| formula | space group | system | method | result |
|---|---|---|---|---|
| In2Te | - | film, in (110) orientation,, thickness ~12 Å, Ag replacing the outermost In atoms | HSE06 | calculated band gap 0.00 eV |
| Zn3AsPO8 | P1 | - | PBEsol | bulk modulus 82 GPa |